Calculated properties

the gas-phase ligand exchange ReF6 + SiH2Cl2 → ReClF5 + SiH2ClF / ωB97M-V//ωB97X-D3(BJ) (remark: not checked against measurements; strong spin-orbit coupling is left out) / Δ_rH(298 K): -32.4 kJ/mol / Gibbs free energy of the products relative to the reactants at 100 °C and 1 bar: -37.4 kJ/mol / Gibbs free energy of the products relative to the reactants at 200 °C and 1 bar: -38.5 kJ/mol / Gibbs free energy of the products relative to the reactants at 300 °C and 1 bar: -39.5 kJ/mol / Gibbs free energy of the products relative to the reactants at 400 °C and 1 bar: -40.5 kJ/mol
Ir(CH2CHCH2)(CO)2 + HI → IrH(CH2CHCH2)I(CO)2 (gas phase, oxidative addition) / ωB97M-V//ωB97X-D3(BJ) (remark: this method missed its lab check on transition metals' reaction enthalpies; the path may end in a higher isomer of the product) / Δ_rH(298 K): -119.4 kJ/mol / Gibbs free energy of the products relative to the reactants at 100 °C and 1 bar: -59.8 kJ/mol / Gibbs free energy of the products relative to the reactants at 200 °C and 1 bar: -43.6 kJ/mol / Gibbs free energy of the products relative to the reactants at 300 °C and 1 bar: -27.4 kJ/mol / Gibbs free energy of the products relative to the reactants at 400 °C and 1 bar: -11.2 kJ/mol
gas-phase protolysis Ir(acac)3 + HI → Ir(acac)2I + Hacac, Hacac: acetylacetone (enol), acac: acetylacetonate / PW6B95-D3(BJ)//ωB97X-D3(BJ) (remark: the same calculation in ωB97M-V missed its lab check on transition metals' reaction enthalpies) / Δ_rH(298 K): 42.2 kJ/mol
the gas-phase abstraction ReCl5 + CH3 → ReCl4 + CH3Cl / PBE0-D3(BJ)//ωB97X-D3(BJ) (remark: the same calculation in ωB97M-V missed its lab check on transition metals' reaction enthalpies; strong spin-orbit coupling is left out) / Δ_rH(298 K): -85.8 kJ/mol
gas-phase ligand exchange MoO2(acac)2 + SiH2Cl2 → MoO2(acac)Cl + SiH2ClOC(CH3)(CHC(CH3)(O)), acac: acetylacetonate / PBE0-D3(BJ)//ωB97X-D3(BJ) (remark: not checked against measurements) / Δ_rH(298 K): 24.0 kJ/mol
the gas-phase addition MoO2Br2 + HF → MoO(OH)Br2F / PBE0-D3(BJ)//ωB97X-D3(BJ) (remark: not checked against measurements) / Δ_rH(298 K): -9.7 kJ/mol
oxidative addition reaction Rh(Me-amd)(CO)(g) + SiH2Cl2(g) → RhH(Me-amd)(SiHCl2)(CO)(g), Me-amd: N,N'-dimethylacetamidinate / ωB97M-V//ωB97X-D3(BJ) (remark: this method missed its lab check on transition metals' reaction enthalpies) / Δ_rH(298 K): -182.5 kJ/mol / Gibbs free energy of the products relative to the reactants at 100 °C and 1 bar: -110.9 kJ/mol / Gibbs free energy of the products relative to the reactants at 200 °C and 1 bar: -91.2 kJ/mol / Gibbs free energy of the products relative to the reactants at 300 °C and 1 bar: -71.6 kJ/mol / Gibbs free energy of the products relative to the reactants at 400 °C and 1 bar: -52.1 kJ/mol
vapor-phase ligand redistribution ZrF4 + Al(N(CH3)2)3 → Zr(N(CH3)2)F3 + Al(N(CH3)2)2F / ωB97M-V//ωB97X-D3(BJ) (remark: not checked against measurements) / Δ_rH(298 K): -0.6 kJ/mol / Gibbs free energy of the products relative to the reactants at 100 °C and 1 bar: -15.9 kJ/mol / Gibbs free energy of the products relative to the reactants at 200 °C and 1 bar: -19.6 kJ/mol / Gibbs free energy of the products relative to the reactants at 300 °C and 1 bar: -23.2 kJ/mol / Gibbs free energy of the products relative to the reactants at 400 °C and 1 bar: -26.8 kJ/mol